* Sc-doped (10-11)[1-210] symmetric tilt grain boundary in hcp Ru, solute concentration per unit boundary area: 1.52 nm⁻²: PBEsol (remark: the same calculation in r2SCAN missed its lab check) strongest-binding-site segregation energy, relative to the most stable site in bulk Ru (negative if bound) -0.49 eV